SrLaAuSTe₂ (Cmcm), neutral lanthanum antisite on the gold site (La_Au), calculated in a cell of 36 atoms / r2SCAN (remark: doubtful: the moment doesn't fit the electron count, so bands are partly filled on this k-mesh) / total spin moment ms of the cell: 1.556 μB / highest spin moment of any atom: 0.305 μB
calcium lead tin telluride CaPbSn₂Te₄ (Imma) / LDA (remark: doubtful: it includes the strain energy of another functional's geometry) / formation energy from the elements: -0.65 eV atom⁻¹
intermetallic Sc₄IrNi₂Zn (R-3m), neutral zinc antisite on the iridium site (Zn_Ir), 32-atom supercell, referenced to the pure elements / PBEsol / defect formation energy: 1.61 eV
BaZnAlSi2 (I-4m2) / optPBE-vdW / electronic density of states near the Fermi level (within about 0.4 eV): 0.375 states/eV per atom
Rb₂HOBr (P2₁/m), (010) facet, 8.8 Å thick film / PBEsol+D3(BJ) / theoretical minimum direct energy gap: 3.203 eV
strontium nitride SrN₆ (Fddd), (010) facet, 5.7 Å thick film / HSE06 / E_vac − E_VBM: 6.55 eV
intermetallic Ta₃W₃Al₂ (R32) / r2SCAN / electronic density of states near the Fermi level (within about 0.4 eV): 0.836 states/eV per atom
europium(II) chloride (Pnma), neutral lithium in an interstitial position (Liᵢ), calculated in a cell of 24 atoms / PBEsol / largest atomic shift in the host crystal: 0.640 Å
intermetallic W₄Mo₃ (R3m), (11-20) facet, 4.4 Å thick film / PBEsol / surface energy: 3.26 J/m^2
Nb5WCN5 (Cm), neutral N vacancy (site 2 of 5), 36-atom cell, from the pure elements / r2SCAN / defect formation energy: 3.20 eV
intermetallic Ta₂MoPd (P4/mmm) / HSE06 / theoretical VBM–CBM gap: 0.00 eV
intermetallic Hf₃TaMn₄ (P4/mmm) / r2SCAN (remark: doubtful) / net magnetic moment μ: 0.29 Bohr magnetons per atom
Sr2RhH5 (I4mm) / HSE06 / theoretical VBM–CBM gap: 1.13 eV
nickel zinc oxide NiZn₂O₄ (Imma), neutral missing oxygen atom (V_O) (next to 2 Ni and 2 Zn), calculated in a cell of 28 atoms / r2SCAN / average outward displacement of the defect's nearest neighbors: 0.256 Å / largest atomic shift in the host crystal: 0.716 Å
intermetallic CaZnIn₄, slab cut parallel to the (110) plane, thickness: approx. 13 Å, indexing: ordered cell, substitution: Li for outermost Ca / HISS / workfunction: 4.07 eV
4Hc-TaSe2 (P63mc), Ag substituting for Ta (site 1 of 2), 1 in 12 / r2SCAN+D3(BJ) / electronic density of states near the Fermi level (within about 0.4 eV): 0.627 states/eV per atom